First-principles data

Calculations on a C–La defect pair (C_O–La_Hf) in m-HfO2 (charge -2, spin 1/2, on the O site with 4 Hf at a mean 2.20 Å, about C1 symmetry, nucleus: La with 6 O at 2.25 to 2.46 Å and 1 C at 2.37 Å, part of the defect, 2.37 Å from the atom with the most spin) with r2SCAN on HSE06 geometries yield an atomic spin population (Voronoi partitioning) of 0.089 electrons.
With PBEsol on HSE06 geometries, we obtain for a Cu atom occupying a Si lattice site in 3C-SiC (3C polytype, charge -1, spin 1, about C3v symmetry, nucleus: Cu with 4 C at 1.99 to 2.02 Å, part of the defect and with the most spin) an atomic spin population (Voronoi partitioning) of 0.492 electrons.